Calculated properties

Compound & Space group & System & Method & Remark & Result \\
\hline
monoclinic ZrO2 & P21/c & Mg on Zr's site, charge -2, no free-carrier scattering, 1e20 defects/cm³ & HSE06 (partly with r2SCAN force constants) + T-matrix and Boltzmann transport & the same calculation in r2SCAN missed its lab check on dopants that give free carriers; the host's anharmonic force constants fit less well than usual & average phonon-defect scattering rate at 1.5 THz due to the mass difference only 0.24 ns⁻¹; average phonon-defect scattering rate at 2 THz due to the mass difference only 0.72 ns⁻¹; average phonon-defect scattering rate at 3 THz due to the mass difference only 3.9 ns⁻¹; average phonon-defect scattering rate at 4 THz due to the mass difference only 13 ns⁻¹; average phonon-defect scattering rate at 6 THz due to the mass difference only 55 ns⁻¹; average phonon-defect scattering rate at 8 THz due to the mass difference only 57 ns⁻¹ \\
a single Ru adatom on Cu(100) with Cr in a quarter of its top layer & - & - & DFT-PBEsol & a lower site may have been missed; functionals disagree on its spin; the added element's arrangement is assumed & energy change for site exchange with a surface atom -0.221 eV \\
individual B atom on an uncovered TiN(100) substrate & - & - & r2SCAN+rVV10 & this method missed its lab check on barriers & lowest hopping diffusion barrier 1.302 eV \\
monoclinic HfO2 & P21/c & Fe on Hf's site, charge +2, spin 3, about C1 symmetry, nucleus: O with 1 Fe at 2.04 Å and 3 Hf at 2.11 to 2.22 Å, 2.04 Å from the atom with the most spin & DFT-HSE06 & a lower, rearranged state exists & PAW-sphere p spin population of the atom 0.101 electrons \\